[DFT-r2SCAN] InGaZnO4 (amorphous, quench rate = 270 K/ps), O atom (bonded to 2 Ga and 1 Zn; to 2 Ga and 2 Zn without the defect; 2.62 Å from the defect) at an O vacancy holding one H (charge +1; as H on metal; the missing O was bonded to 1 In, 1 Ga and 1 Zn; nearest metals Ga at 1.8 Å, Zn at 1.9 Å, In at 2.2 Å, Zn at 3.2 Å and Ga at 3.2 Å) (remark: such values missed their lab check; a learned potential made the glass): nuclear quadrupole coupling constant C_Q of ¹⁷O = 5.81 MHz, quadrupole asymmetry parameter η = 0.33